DFT results

According to rev-vdW-DF2, an atomically thin sheet of In2Ga2S3Se (space group Cm, #8) (2-layer) (remark: doubtful) has an EA of 4.86 eV.